Computed values

r2SCAN run on RbKNb₂O₆ in P4/mmm, +1.6% uniaxial strain along [001], other dimensions held finished: energy relative to the unstrained cell = 4.036 meV/atom, uniaxial stress, positive in tension = 6.049 GPa
GFN1-xTB (tight binding) run on B3 aluminum phosphide, +1.6% biaxial strain in the (110) plane finished: energy relative to the unstrained cell = 4.570 meV/atom, mean in-plane stress, positive in tension = 2.110 GPa